{"compound": "H/Si(100)-(2×1) with H-Si-Si-H dimers", "system": "etch step (*Si)2(*SiH)SiF + HF(g) → (*Si)2SiF2 + *SiH2 (HF breaking the Si-Si dimer bond; doped with P; P in place of a subsurface Si, two bonds from the site), 1.18 nm² cell", "method": "r²SCAN+rVV10", "remark": "a state is metallic, and so sensitive to the k-mesh; for very heavy doping, and the dopant's effect is uncertain by about 0.1 eV", "zero-point correction to the reaction energy (from the separated reactants to the product) [eV]": 0.03}